Calculations on the gas-phase dissociative electron attachment e⁻ + MoHCl → MoCl⁻ + H with ωB97M-V//ωB97X-D3(BJ) (remark: not checked against measurements; a ground state's spin is unsure) yield a 0 K thermochemical threshold energy of 1.35 eV.

With B2GP-PLYP-D3(BJ)//ωB97X-D3(BJ), we obtain for the dissociative attachment process e + SiH(OH)₂ → H⁻ + Si(OH)₂ in the gas phase (remark: not checked against measurements) a 0 K thermochemical threshold energy of 1.20 eV.

Calculations on the gas-phase dissociative electron attachment e⁻ + ZnMe(NHMe) → ZnMe⁻ + NHMe with r²SCAN-D4//ωB97X-D3(BJ) (remark: not checked against measurements) yield a 0 K thermochemical threshold energy of 2.31 eV.

With ωB97M-V//ωB97X-D3(BJ), we obtain for the gas-phase dissociative electron attachment e⁻ + mmp → Me2CO + CH2OMe⁻ (rearranged) (parent molecule: 1-methoxy-2-methyl-2-propoxyl radical) (remark: not checked against measurements) a 0 K thermochemical threshold energy of -1.80 eV.

With ωB97M-V//ωB97X-D3(BJ), we obtain for the gas-phase dissociative electron attachment e⁻ + GeMeBr → GeBr + CH3⁻ (remark: not checked against measurements) a 0 K thermochemical threshold energy of 2.63 eV.

Calculations on the gas-phase dissociative ionization e⁻ + Zr(MeCp) → Zr⁺ + MeCp + 2 e⁻ with ωB97M-V//ωB97X-D3(BJ) (remark: not checked against measurements; a ground state's spin is unsure; an atom's spin-orbit lowering may be too small) yield a 0 K thermochemical threshold energy of 10.44 eV.

Calculations on dissociative ionization of gaseous NbFCl₄ into NbCl₄ + F⁺ + 2 e⁻ by electron impact with r²SCAN-D4//ωB97X-D3(BJ) (remark: not checked against measurements) yield a 0 K thermochemical threshold energy of 22.28 eV.

Calculations on the gas-phase ion-pair formation e⁻ + Si(nPr)F3 → SiF3⁻ + nPr⁺ (rearranged) + e⁻ with CCSD(T)//ωB97X-D3(BJ) (remark: not checked against measurements) yield a 0 K thermochemical threshold energy of 9.12 eV.

With B2GP-PLYP-D3(BJ)//ωB97X-D3(BJ), we obtain for the gas-phase ion-pair formation e⁻ + Et2O → CH3CH2OCH2CH2⁺ (rearranged) + H⁻ + e⁻ (parent molecule: diethyl ether) (remark: not checked against measurements) a 0 K thermochemical threshold energy of 9.50 eV.

With PBE0-D3(BJ)//ωB97X-D3(BJ), we obtain for the gas-phase ion-pair formation e⁻ + Nb(NMe2) → Nb⁺ + NMe2⁻ + e⁻ (remark: not checked against measurements; an atom's spin-orbit lowering may be too small) a 0 K thermochemical threshold energy of 9.85 eV.

With ωB97M-V//ωB97X-D3(BJ), we obtain for the gas-phase dissociative ionization e⁻ + In(dmae) → In + dmae⁺ (rearranged) + 2 e⁻ (dmae: 2-dimethylaminoethoxo) (remark: not checked against measurements) a 0 K thermochemical threshold energy of 8.63 eV.

With r²SCAN-D4//ωB97X-D3(BJ), we obtain for the gas-phase dissociative electron attachment e⁻ + AsEt → As + C2H5⁻ (remark: not checked against measurements) a 0 K thermochemical threshold energy of 2.61 eV.

Calculations on the gas-phase dissociative ionization e⁻ + GaH2(NMe3) → GaH2 + NMe3⁺ + 2 e⁻ with B2GP-PLYP-D3(BJ)//ωB97X-D3(BJ) (remark: not checked against measurements) yield a 0 K thermochemical threshold energy of 8.69 eV.

Calculations on electron-impact fragmentation of free [AlF₃]2 into the AlF₃⁺ cation and the AlF₃⁻ anion with B2GP-PLYP-D3(BJ)//ωB97X-D3(BJ) (remark: not checked against measurements) yield a 0 K thermochemical threshold energy of 15.58 eV.

With r²SCAN-D4//ωB97X-D3(BJ), we obtain for the electron-induced ion-pair dissociation of gaseous NbCl₅(CO) into CO⁺ and NbCl₅⁻ (remark: not checked against measurements) a 0 K thermochemical threshold energy of 11.26 eV.

Calculations on the gas-phase ion-pair formation e⁻ + AlMe3(NCMe) → AlMe3⁻ + MeCN⁺ + e⁻ (NCMe: acetonitrile) with r²SCAN-D4//ωB97X-D3(BJ) (remark: not checked against measurements) yield a 0 K thermochemical threshold energy of 12.39 eV.

Calculations on the gas-phase ion-pair formation e⁻ + Mn(MeCp)(CO)2 → Mn(MeCp)(CO)⁻ + CO⁺ + e⁻ with PBE0-D3(BJ)//ωB97X-D3(BJ) (remark: not checked against measurements; a ground state's spin is unsure) yield a 0 K thermochemical threshold energy of 14.52 eV.

With CCSD(T)//ωB97X-D3(BJ), we obtain for the gas-phase dissociative electron attachment e⁻ + H2O2 → HO2⁻ + H (parent molecule: hydrogen peroxide) (remark: not checked against measurements) a 0 K thermochemical threshold energy of 2.65 eV.

Calculations on the electron-induced ion-pair dissociation of gaseous Rh(CO)₄ into CO⁺ and Rh(CO)₃⁻ with PBE0-D3(BJ)//ωB97X-D3(BJ) (remark: not checked against measurements) yield a 0 K thermochemical threshold energy of 12.71 eV.

With B2GP-PLYP-D3(BJ)//ωB97X-D3(BJ), we obtain for the gas-phase dissociative electron attachment e⁻ + Sn(NMe2)3 → Sn(NMe2)2⁻ + NMe2 (remark: not checked against measurements) a 0 K thermochemical threshold energy of 0.39 eV.

With PBE0-D3(BJ)//ωB97X-D3(BJ), we obtain for the gas-phase dissociative ionization e⁻ + Mo(NtBu)2Me → Mo(NtBu)Me⁺ + NtBu + 2 e⁻ (remark: not checked against measurements) a 0 K thermochemical threshold energy of 10.93 eV.

Calculations on the gas-phase dissociative electron attachment e⁻ + GaMe(OH)2 → GaMe(OH) + OH⁻ with PBE0-D3(BJ)//ωB97X-D3(BJ) (remark: not checked against measurements) yield a 0 K thermochemical threshold energy of 2.74 eV.

Calculations on InHBr⁺ formation from gas-phase InH₂Br (e⁻ + InH₂Br → InHBr⁺ + H + 2e⁻) with r²SCAN-D4//ωB97X-D3(BJ) (remark: not checked against measurements) yield a 0 K thermochemical threshold energy of 10.14 eV.

With PBE0-D3(BJ)//ωB97X-D3(BJ), we obtain for the dissociative attachment process e + MoF₃Cl₃ → F⁻ + MoF₂Cl₃ in the gas phase (remark: not checked against measurements) a 0 K thermochemical threshold energy of -0.31 eV.